DFT results

Formula  Symmetry  Theory  Remark  Result
cubic IrCaP  P2_13  DFT (r2SCAN)  -  ΔH_f -1.13 eV atom⁻¹
tetragonal NiSi5P4  I-4  DFT (r2SCAN)  -  average volume per atom 17.9 Å3/atom
trigonal W2AlLiN4  P-3m1  DFT (r2SCAN)  -  average volume per atom 9.3 Å3/atom
orthorhombic AlPtCa  Pnma  DFT (r2SCAN)  -  net spin moment 0.00 μ_B/atom
LiPdCuGe  F-43m  DFT (r2SCAN)  -  ΔH_f -0.36 eV atom⁻¹
tetragonal HgTl2SiS4  I-42m  a calculation of effective masses (r²SCAN on HSE06's structure, without spin-orbit coupling)  -  direction-averaged hole mass 1.42 m0; electron DOS mass 0.58 m0; smallest principal value of the conduction-band effective mass tensor 0.21 m0; m*_e along the heaviest axis 1.01 m0; vertical energy gap from the conduction band edge to the next band up 1.70 eV; density of states effective mass of holes m_dh 2.06 m0
cubic Y4P3Se  Pm-3m  DFT (r2SCAN)  -  ρ_ph(300 K) along the best-conducting direction (r2SCAN) 17.73 uOhm cm; resistivity anisotropy ρ_max/ρ_min (r2SCAN) 1; Ziman resistivity ρ_e-ph at T = 77 K (r²SCAN) 2.07 uOhm cm; temperature coefficient of the phonon-limited resistivity at room temperature in r2SCAN 0.383 % per K; Drude relaxation time at room temperature (r2SCAN) 18.6 fs; r2SCAN plasma frequency 3.86 eV
orthorhombic HfInF7  Cmcm  DFT (r2SCAN)  without LO-TO splitting  top zone-centre optical mode 631 cm⁻¹
KPd2O3  R-3m  hybrid DFT (HSE06)  -  calculated E_gap 1.83 eV
tetragonal ZnSiSb2  I-42d  r²SCAN+rVV10  -  hole effective mass in the heaviest direction 0.28 m0; energy separation to the next band at the valence band maximum 0.08 eV; smallest vertical gap to the next band up among states near the conduction band edge 0.00 eV; minimum VB1–VB2 splitting over states near the VBM 0.00 eV; splitting between the spin-up and spin-down conduction band minima 0.00 eV; depth of the highest opposite-spin valence state below the valence band maximum 0.00 eV
NaMgSn  P63/mmc  r²SCAN+rVV10  -  ΔH_f -0.21 eV atom⁻¹
rhombohedral Ti2Zr3Ba5O15  R-3m  hybrid DFT (HSE06)  -  calculated smallest direct gap 4.03 eV